DFT results

RhBa2TeO6 (R-3m, no. 166), positive charge carriers (holes)
functional: r²SCAN+SOC
remark: The undoped crystal's own electrons and holes change the coefficient by 10 μV/K or more up to 10¹⁸ per cm³ at 900 K, and the second set's often at heavier doping and lower temperature too. Those values hang on the gap, and on giving electrons and holes the same relaxation time. r2SCAN usually makes a gap too narrow. HSE06 gives these bands a gap of 1.47 eV
highest power factor over relaxation time (300 K): 3.8 ×10¹⁰ W/(m K² s)
highest power factor over relaxation time (600 K): 8.6 ×10¹⁰ W/(m K² s)
highest power factor over relaxation time (900 K): 12 ×10¹⁰ W/(m K² s)